Simulation summary

Crystal & Space group & Case & Theory & Remark & Surface energy γ [J m⁻²] & expt. \\
\hline
Li3In & Fm-3m & (110) surface plane, 7.0 Å film & WC & doubtful: it includes the strain energy of another functional's geometry & 0.68 & - \\
ordered Ba0.5Sr0.5F2 & Pmn2_1 & (100) surface plane, 6.0 Å film & DFT (PBE) & - & 0.45 & - \\
BN & F-43m & (110) surface, 3.8 Å film & DFT (PBE) & doubtful: it includes the strain energy of another functional's geometry & 3.06 & - \\
TaW & Cmmm & (100) surface plane, 11.2 Å film & DFT (PBEsol) & - & 3.80 & - \\
B2 MgLa & Pm-3m & (110) surface plane, 14.0 Å film & DFT (PBE) & - & 0.80 & - \\
hcp Cu & P63/mmc & (10-10) surface, 8.7 Å film & DFT (PBE) & doubtful: it includes the strain energy of another functional's geometry & 1.74 & Cu (Fm-3m): mean surface energy = 1.75 J/m² (in ultra high vacuum or helium) \\
Cs2TiCl3Br3 & R3m & (11-20) surface plane, 11.1 Å film & r2SCAN+rVV10 & - & 0.20 & - \\
YSn3 & Pm-3m & (111) surface, 10.6 Å film & RPBE & doubtful: it includes the strain energy of another functional's geometry & 0.26 & - \\
Co & Fm-3m & (111) surface, 16.0 Å film & revPBE & doubtful: it includes the strain energy of another functional's geometry & 2.23 & Co (Fm-3m): mean surface energy = 2.282 J/m² (high temperature, near melting point) \\
In2AlPSb2 & Imm2 & (010) surface plane, 11.0 Å film & MACE-MPA-0 (machine-learned potential) & - & 0.47 & - \\
CsLaCdN2 & Cmc21 & (100) surface, 7.4 Å film & PET-MAD-S 1.6 (machine-learned potential) & - & 0.77 & - \\
In2GaN3 & Cmc2_1 & (100) surface plane, 10.4 Å film & DFT (PBEsol) & doubtful: it includes the strain energy of another functional's geometry & 1.54 & - \\
ordered Hf0.5Zr0.5N & I4_1/amd & (001) surface plane, 4.6 Å film & DFT (PBE) & - & 1.48 & - \\
CaFe2PAs & I4mm & (100) surface, 7.8 Å film & PET-OMat-S (machine-learned potential) & - & 1.42 & - \\
PtNiSi2 & P4mm & (110) surface, 4.6 Å film & SevenNet-l3i5 (machine-learned potential) & - & 0.92 & - \\
TaMoCo2 & Pmmm & (110) surface, 8.6 Å film & DFT (PBEsol) & - & 2.81 & - \\
HfNiSi2 & Pmn2_1 & (100) surface plane, 3.8 Å film & DFT (PBEsol) & - & 1.71 & - \\
ordered W0.5Mo0.5 & P2_1/m & (001) surface plane, 20.5 Å film & DFT (PBEsol) & - & 3.75 & - \\
Nb3Ga2 & P4/mbm & (100) surface plane, 6.9 Å film & DFT (PBE) & - & 2.45 & - \\
MoGeSi & I4mm & (110) surface, 4.6 Å film & WC & doubtful: it includes the strain energy of another functional's geometry & 2.05 & - \\
InScO3 & C2/m & (001) surface plane, 13.1 Å film & DFT (PBE) & - & 0.79 & - \\
ordered NbW0.5Mo1.5 & Cmm2 & (010) surface plane, 9.0 Å film & DFT (PBEsol) & - & 2.93 & - \\
NaTl & Pm-3m & (110) surface plane, 13.6 Å film & vdW-DF2 & doubtful: it includes the strain energy of another functional's geometry & 0.37 & - \\
Cu3Sn & P63/mmc & (0001) surface, 8.5 Å film & WC & doubtful: it includes the strain energy of another functional's geometry & 1.12 & - \\
hexagonal close-packed Y & - & (10-10) surface plane, 6.2 Å film & DFT (PBE) & doubtful: it includes the strain energy of another functional's geometry & 0.94 & - \\
VCo2Si & Fm-3m & (110) surface plane, 6.0 Å film & DFT (PBE) & - & 1.87 & - \\
zincblende ZnSe & F-43m & (110) surface plane, 8.0 Å film & PET-OMAD-S (machine-learned potential) & - & 0.39 & surface energy = 0.6 J/m² ((110) face, fracture energy, fracture experiments) \\
ZrPtSi2 & Pmn2_1 & (100) surface plane, 4.1 Å film & PET-MAD-S 1.6 (machine-learned potential) & - & 1.40 & - \\
millerite (NiS) & R3m & (11-20) surface plane, 18.8 Å film & optB86b-vdW & doubtful: it includes the strain energy of another functional's geometry & 0.91 & - \\
delta-WN & P-6m2 & (11-20) surface, 8.5 Å film & r2SCAN meta-GGA & doubtful: it includes the strain energy of another functional's geometry & 1.88 & - \\
ordered Zr0.5Ti0.5Si & Pmn2_1 & (010) surface plane, 20.3 Å film & PET-OMat-S (machine-learned potential) & - & 2.20 & - \\
ordered SrCaSi0.5Ge0.5 & Pmn2_1 & (100) surface plane, 9.8 Å film & DFT-LDA & doubtful: it includes the strain energy of another functional's geometry & 0.83 & - \\